Computed values

MgCdS2 (space group R3m) by PET-OMat-S (machine-learned potential) → ΔE_f -1.03 eV per atom
VSnSe4 (space group P2/m, no. 10), sheet, 1 layer by DFT-LDA (remark: doubtful: it includes the strain energy of another functional's geometry) → ΔE_f -0.36 eV per atom
Ga5P2As3 (space group Imm2, no. 44) by LAK (remark: doubtful: it includes the strain energy of another functional's geometry) → ΔE_f -0.50 eV per atom
Co2ZrSi2 (space group I4/mmm, no. 139) by GGA-PBE (remark: doubtful: it includes the strain energy of another functional's geometry) → ΔE_f -0.79 eV per atom